Computed values

reaction Rh(EtCp)(chd)* → Rh(chd)* + (EtCp)* on Rh(211) precovered with 7.9 O per nm², 1.78 nm² cell, chd: 1,3-cyclohexadiene | rev-vdW-DF2 (remark: a lower path may have been missed) | Rh-C distance in the transition state (breaking bond): 2.86 Å | magnitude of the transition state's imaginary frequency (rigid slab): 47 cm-1 | net Bader charge on the adsorbate in the transition state: 0.42 e | zero-point correction to the forward barrier: -0.03 eV